DFT results

Q: What does DFT (r2SCAN) give for orthorhombic O3Sr (space group Aea2)?
A: The formation enthalpy is -1.51 eV/atom.

Task: estimate the r²SCAN+U+rVV10 result for cubic Cl6CoPdRb2 (space group Fm-3m).
Answer: net magnetic moment μ 0.10 μ_B/atom